Simulation summary

compound; symmetry; case; method; energy relative to the unstrained cell [meV/atom]; mean in-plane stress, positive in tension [GPa]
In3GaN4; Pm; -1.5% biaxial strain in the (001) plane; GFN1-xTB (tight binding); 3.300; -2.133
SnPbSe2; R-3m, No. 166; (10-10) plane strained biaxially by -1.2%; PET-MAD-S 1.6 (machine-learned potential); 1.671; -0.816